crystal	space group	case	method	remark	(ρ₀λ)_a, constant mean free path [×10⁻¹⁶ Ω m²]	resistivity–mean free path product for transport along b, constant-λ approximation [×10⁻¹⁶ Ω m²]	resistivity–mean free path product for transport along c, constant-λ approximation [×10⁻¹⁶ Ω m²]	ρ0λ from the directionally averaged conductivity in the constant-mean-free-path approximation [×10⁻¹⁶ Ω m²]
HfBi2	Pnnm	r2SCAN structure, axes c < a < b	LAK	without dispersion, so weakly bound layers or chains may lie too far apart	124	56.8	59.9	70.8